DFT results

ilmenite-type zinc metasilicate (+2% biaxial strain in (10-10), no Poisson relaxation) was studied in DFT-r2SCAN, where its average electron effective mass equals 0.34 m0.

FeGeO2 (P4/nmm, no. 129) (at the lattice parameters of SnGeO2) was studied in DFT-HSE06, where its calculated energy band gap equals 1.42 eV.